First-principles data

Compound, System, Theory, Remark, Interatomic distance between the newly bonded C and F atoms in the product [Å], Interatomic distance between the newly bonded Si and F atoms in the product [Å]
"4H-SiC(000-1), with one H on each top C atom", "etch step (*Si)3CH + F2(g) → (*Si)2CHF + *SiF (F2 breaking the C-Si back bond), 0.98 nm² cell", r2SCAN+rVV10, on the hexagonally stacked one of this polytype's two terraces, 1.41, 1.70